DFT results

Crystal & System & Functional & Remark & avg. Mg Born effective charge (BEC, aa component) [e] & ⟨Z*bb⟩ of Mg [e] & Mean cc component of the Born effective charge tensor of Mg [e] & avg. Y Born effective charge (BEC, aa component) [e] & ⟨Z*bb⟩ of Y [e] & Mean cc component of the Born effective charge tensor of Y [e] \\
\hline
halite-structure MgO with 2 Y at Mg sites plus 1 Mg vacancy, 16 formula units per cell & most stable configuration found, fully relaxed, C2 symmetry, pseudocubic a ≤ b ≤ c & PBEsol on r2SCAN+rVV10 geometries & not checked against measurements & 2.00 & 2.01 & 2.01 & 3.67 & 3.56 & 3.56 \\